We ran PBEsol + transition-state theory with r2SCAN vibrations on the Si monovacancy on C49 TiSi<sub>2</sub>(010) with Si termination (without reconstruction, thermodynamically most stable termination) (remark: the same calculation in r2SCAN missed its lab check on pure metals' adatoms; this ideal face wouldn't be stable in equilibrium) and found that its log10 of the defect's own diffusion coefficient in cm²/s at 300 °C (along [100]) is -5.8, its log10 of the surface mass-transport diffusivity δD in cm³/s at 100 °C (along [100], stoichiometric crystal) is -27.2, its log10 of the surface mass-transport diffusivity δD in cm³/s at 300 °C (along [100], stoichiometric crystal) is -21.9 and its log10 of the surface mass-transport diffusivity δD in cm³/s at 400 °C (along [100], stoichiometric crystal) is -20.4.
When the Si adatom on Ni/Si-terminated fluorite NiSi2(110) (unreconstructed) is calculated with r2SCAN + transition-state theory with r2SCAN vibrations (remark: this method missed its lab check on pure metals' adatoms; this ideal face wouldn't be stable in equilibrium), the log10 of the defect's own diffusion coefficient in cm²/s at 300 °C (across [-110]) is -9.3.
When a single Rh vacancy on RhSi(100) (B20 phase, Rh/Si termination) (without reconstruction, thermodynamically most stable termination) is calculated with r2SCAN + transition-state theory with r2SCAN vibrations (remark: this method missed its lab check on pure metals' adatoms), the log10 of the defect's own diffusion coefficient in cm²/s at 300 °C (along the slower of two perpendicular surface axes) is -21.2, the log10 of the surface mass-transport diffusivity δD in cm³/s at 100 °C (along the slower of two perpendicular surface axes, stoichiometric crystal) is -53.7, the log10 of the surface mass-transport diffusivity δD in cm³/s at 300 °C (along the slower of two perpendicular surface axes, stoichiometric crystal) is -37.9 and the log10 of the surface mass-transport diffusivity δD in cm³/s at 400 °C (along the slower of two perpendicular surface axes, stoichiometric crystal) is -33.5.
We ran r2SCAN + transition-state theory with r2SCAN vibrations on Si vacancy in Ta2Si in I4/mcm (remark: this method missed its lab check on diffusion in compounds) and found that its log10 of the defect's own diffusion coefficient in cm²/s at 300 °C (along c) is -14.8.
We ran RPBE + transition-state theory with r2SCAN vibrations on an isolated Al adatom on cubic L1_2 Al<sub>3</sub>Li(110) with mixed Al/Li termination (top atoms rearranged into the most stable geometry found in the bulk-terminated surface cell) (remark: the same calculation in r2SCAN missed its lab check on pure metals' adatoms; its lowest form is Al on Li's site plus Li adatom; this form of the face wouldn't be stable in equilibrium) and found that its log10 of the defect's own diffusion coefficient in cm²/s at 300 °C (across [001]) is -5.7, its log10 of the surface mass-transport diffusivity δD in cm³/s at 100 °C (across [001], stoichiometric crystal) is -20.3, its log10 of the surface mass-transport diffusivity δD in cm³/s at 300 °C (across [001], stoichiometric crystal) is -16.3 and its log10 of the surface mass-transport diffusivity δD in cm³/s at 400 °C (across [001], stoichiometric crystal) is -15.2.
We ran PBEsol + transition-state theory with r2SCAN vibrations on the Al adatom on Al/Cu-terminated C2/m CuAl(20-1) (top atoms shifted to the lowest form found in the cut's own cell, cell with β = 125°) (remark: the same calculation in r2SCAN missed its lab check on pure metals' adatoms; this form of the face wouldn't be stable in equilibrium) and found that its log10 of the defect's own diffusion coefficient in cm²/s at 300 °C (along [0-10]) is -6.4, its log10 of the surface mass-transport diffusivity δD in cm³/s at 100 °C (along [0-10], stoichiometric crystal) is -19.8, its log10 of the surface mass-transport diffusivity δD in cm³/s at 300 °C (along [0-10], stoichiometric crystal) is -16.3 and its log10 of the surface mass-transport diffusivity δD in cm³/s at 400 °C (along [0-10], stoichiometric crystal) is -15.3.
We ran PBEsol + transition-state theory with r2SCAN vibrations on a Si interstitial in CaSi (calcium monosilicide) in Cmcm, no. 63 (remark: the same calculation in r2SCAN missed its lab check on diffusion in compounds; a lower path may exist) and found that its log10 of the defect's own diffusion coefficient in cm²/s at 300 °C (along b) is -5.7.
When the Y vacancy on Al-terminated D019 Al3Y(10-11) (without reconstruction, thermodynamically most stable termination) is calculated with r2SCAN + transition-state theory with r2SCAN vibrations (remark: this method missed its lab check on pure metals' adatoms; its lowest form is Al vacancy plus Al on Y's site; a lower path may exist; this ideal face wouldn't be stable in equilibrium), the log10 of the defect's own diffusion coefficient in cm²/s at 300 °C (across [010]) is -33.0, the log10 of the surface mass-transport diffusivity δD in cm³/s at 100 °C (across [010], stoichiometric crystal) is -63.8, the log10 of the surface mass-transport diffusivity δD in cm³/s at 300 °C (across [010], stoichiometric crystal) is -43.9 and the log10 of the surface mass-transport diffusivity δD in cm³/s at 400 °C (across [010], stoichiometric crystal) is -38.4.